DFT results

Crystal	Space group	System	Functional	Remark	Result
GdCuSi	P6$_3$/mmc	-	PBEsol	-	lattice parameter a 4.114 Å; c-axis length 7.544 Å; density 7.474 g cm⁻³; mean distance to the closest neighbouring atom 2.595 Å; average distance between Gd and its 12 nearest neighbours 3.033 Å
HfZrAl	C2/m	2 + 2 superlattice	PET-MAD-S 1.6 (machine-learned potential)	-	formation enthalpy -0.27 eV per atom
Zn2VS4	I-4	-	WC	-	density of states within about 0.4 eV of the Fermi energy 0.315 states/eV per atom; spin polarization P close to the Fermi level 92.14 %; highest spin magnetic moment among all atomic sites 0.919 μB
K2ZrTiO6	P2/m	2 + 2 superlattice	r2SCAN	doubtful	harmonic mean of the directional hole effective masses 4.227 m_e
AgCuAlGaSe$_2$Te$_2$	P2	superlattice, 2/2 stacking	r2SCAN	-	conduction-band effective mass 0.12 m_e
Hf$_3$Zr$_3$Ge$_2$N	P$\bar{3}$1m	superlattice, 2/2 stacking	PBEsol	-	volume 19.5 Å³ per atom
NaLiB$_2$C$_2$	P$\bar{3}$m1	superlattice, 3/3 stacking	PBEsol	-	calculated band-gap energy 0.91 eV
LaPt$_2$Ga$_2$	P4/nmm	-	v2-sregTM	-	density of states within about 0.4 eV of the Fermi energy 0.664 states/eV per atom
InGaBiAs	Pmm2	superlattice, 1/1 stacking	PET-MAD-S 1.6 (machine-learned potential)	-	modulus of rigidity (Hill average) 24.24 GPa; Young's modulus (Voigt–Reuss–Hill average) 61.98 GPa; maximum zone-centre vibrational frequency of the computational cell 216.4 cm⁻¹; isotropic Poisson ratio (VRH) 0.278; speed of sound (longitudinal, polycrystalline) 3.497 km/s; polycrystalline transverse sound velocity 1.938 km/s
boron monoselenide	-	2D slab	rVV10	-	formation enthalpy -0.05 eV per atom
TiNbC	P3m1	1 + 1 superlattice	optB88-vdW	doubtful: it includes the strain energy of another functional's geometry	formation enthalpy -0.60 eV per atom
Cr$_2$Ga	I4/mmm	-	PBEsol	-	compression modulus 211 GPa
Fe$_2$CuCo$_2$NiCd$_2$	P$\bar{4}$m2	-	r2SCAN	-	net spin moment 1.22 μ_B/atom
ZrTl3Cd3	R-3m	1 + 1 superlattice	r²SCAN+rVV10+SOC	-	calculated band-gap energy 0.00 eV
Hf$_2$WAl$_2$Ga	C2/m	-	rSCAN	doubtful: it includes the strain energy of another functional's geometry	formation enthalpy -0.40 eV per atom
W2Rh4CuNi	P4/nmm	2 + 2 superlattice	AM05	doubtful: it includes the strain energy of another functional's geometry	formation enthalpy -0.16 eV per atom